DFT results

Compound, Space group, Case, Functional, Remark, Result
WCrMn4, F-43m, -, r²SCAN, -, lattice parameter a 6.527 Å
CsCl-type IrAl, -, "Mo_Ir, 25% Mo doping", r²SCAN, -, lattice parameter a 3.021 Å; average of the 8 shortest interatomic distances from the doping site 2.616 Å; relative variation of the volume per atom 2.841 %
CaPtAs(11-20) slab, "P-6m2, #187", 6.3 Å thick layer, r²SCAN, -, specific surface energy 1.1 J m⁻²
SnTaO3(100) slab, "C2, #5", 7.7 Å thick layer, PBEsol, -, electron affinity 5.3 eV
beryllium diphosphide(001) slab, "C2/c, #15", 7.5 Å thick layer, r²SCAN, -, specific surface energy 1.5 J m⁻²
ThFe2Ge2, "I4/mmm, #139", -, rVV10, -, computed energy band gap 0.0 eV
CaScSe2, "P4/nmm, #129", -, HSE06, -, mean density of states in a window of roughly ±0.2 eV centred on EF 0.274 states/eV per atom
YNiAl4Ge2(11-20) slab, "R-3m, #166", 8.1 Å thick layer, r²SCAN, -, mean NN distance 2.480 Å; film thickness measured between the outermost atomic centers 6.551 Å; smallest interatomic separation 2.338 Å
V9W, "P21/m, #11", -, PBEsol, -, minimum optical phonon frequency ω_min at the Γ point (imaginary modes negative) 88.01 1/cm
Ru2PtNiAl4(110) slab, "P4/mmm, #123", 6.4 Å thick layer, PBEsol, -, work function Φ 4.9 eV
CsAlTe2, "C2/c, #15", -, r2SCAN+SOC, -, hole eff. mass (directional harmonic avg.) 1.059 m_e
La5CS4, I4/m, "(110) surface, 6.4 Å film", HSE06, -, computed energy band gap 0.0 eV
ordered Zr0.5Ti0.5Pd, "P4/mmm, #123", -, optB88-vdW, -, mean density of states in a window of roughly ±0.4 eV centred on EF 1.121 states/eV per atom
Lu2S2Te(010) slab, "Immm, #71", 5.2 Å thick layer, r2SCAN+D3(BJ)-ATM+SOC, doubtful: it includes the strain energy of another functional's geometry, specific surface energy 0.5 J m⁻²
HP-clinoenstatite magnesium metasilicate, -, "Bi_Si, substituted fraction x = 1/8", LDA, -, net spin magnetisation per cell 0.999 μ_B; maximum site-projected spin moment 0.199 μ_B
Y4BiAs2Se, "P2/m, #10", "neutral V_Y (next to 3 As, 2 Bi and 1 Se), vs. pure elements, 32 atoms/cell", PBEsol, -, defect formation energy 3.6 eV